1. NiBi2 (C2/m), (001) surface, 21.8 Å film: SevenNet-0 (machine-learned potential) surface energy σ 0.19 J/m²
2. tetragonal GeS2(110) surface (I-42d), 11.8 Å thick film: PET-OMAD-S (machine-learned potential) surface energy σ 0.57 J/m²
3. TiNbO4 (P-421m), (100) surface, 7.2 Å film: DFT-PBE surface energy σ 0.66 J/m²
4. BaCeO3 (Pnma), (001) surface, 9.3 Å film: PET-OMat-S (machine-learned potential) surface energy σ 0.75 J/m²
5. VW3Si8(010) surface (Immm), 3.9 Å thick film: r²SCAN+rVV10 (remark: doubtful: it includes the strain energy of another functional's geometry) surface energy σ 2.73 J/m²
6. NbMo2(100) surface (Fmmm), 4.8 Å thick film: PET-OMAD-S (machine-learned potential) surface energy σ 3.23 J/m²
7. Ta2Si(101) surface (I4/mcm), 5.9 Å thick film: DFT-PBE surface energy σ 2.58 J/m²
8. GeTiO4(100) surface (P-421m), 9.1 Å thick film: rSCAN (remark: doubtful: it includes the strain energy of another functional's geometry) surface energy σ 1.03 J/m²
9. MnP-type PdGe(001) surface, 9.3 Å thick film: optB88-vdW surface energy σ 1.26 J/m²
10. PbGe2C(11-20) surface (P-6m2), 5.9 Å thick film: PET-MAD-S 1.6 (machine-learned potential) surface energy σ 0.69 J/m²
11. chalcopyrite CdSnAs2(110) surface, 8.7 Å thick film: WC (remark: doubtful: it includes the strain energy of another functional's geometry) surface energy σ 0.51 J/m²
12. corundum-type In2O3 (R-3c), (0001) surface, 7.3 Å film: PBE+D3(BJ) (remark: doubtful: it includes the strain energy of another functional's geometry) surface energy σ 1.31 J/m²
13. LiGaSe2(11-20) surface (R3m), 4.1 Å thick film: DFT (LDA) (remark: doubtful: it includes the strain energy of another functional's geometry) surface energy σ 0.30 J/m²
14. PtPdGe2 (Pmc21), (010) surface, 18.4 Å film: PET-OMat-S (machine-learned potential) surface energy σ 1.35 J/m²
15. IrAgSi2 (Pmn21), (100) surface, 7.1 Å film: DFT-r2SCAN surface energy σ 0.78 J/m²
16. Ba2ZnO3(001) surface (C2/c), 18.7 Å thick film: MACE-MPA-0 (machine-learned potential) surface energy σ 0.71 J/m²